Task: estimate the PBE result for O9Re2W [P4/mmm].
Answer: density of states within about 0.4 eV of the Fermi level 0.157 states/eV per atom

Q: What does PBEsol give for As4B5P4Sc3 [Pm]?
A: The density of states within about 0.4 eV of the Fermi level is 0.307 states/eV per atom.

Task: estimate the PBEsol result for KPb2 [Fd-3m] (remark: doubtful).
Answer: density of states within about 0.4 eV of the Fermi level 0.667 states/eV per atom

Q: What does optB86b-vdW give for PtNi3 [Cmmm]?
A: The density of states within about 0.4 eV of the Fermi level is 1.491 states/eV per atom, the spin polarisation near the Fermi level is -52.76 % and the largest spin moment on one atom is 0.757 μB.